Simulation summary

When near-interface H interstitial in the o-Hf₀.₅Zr₀.₅O₂(100)/a-SiO₂ stack (6.4 Å deep in the amorphous SiO₂ measured from interface #1, number of bonds: 1 to O for charge +1 e, 1 to Si for charge -1 e) is calculated with r²SCAN (remark: one site in one model; a metastable level in HSE06; the H stays a proton, with its electrons on the stack's own atoms; the same calculation in HSE06 missed its lab check), the ε(+1/0) above the valence band of orthorhombic-phase Hf₀.₅Zr₀.₅O₂ is 3.86 eV.